DFT results

With PBEsol ΔSCF on r²SCAN+rVV10 geometries, we obtain for a Mg atom (bonded to 4 N, and to O of the surface) of intact adsorbed bis(N,N'-diisopropylacetamidinato)magnesium on silanol-terminated SiO2 (α-cristobalite, (101) face) with 4.9 single ≡Si–OH sites per nm² (adsorbate coverage of 0.61 per nm²) (remark: its lab check passed, but had no case like this; its calibration, in a metal, may not carry over; at best metastable, as a reacted form is lower) a Mg 2p3/2 BE (vs. E_vac of the adsorbate-free surface, one-point calibration to experiment) of 55.51 eV.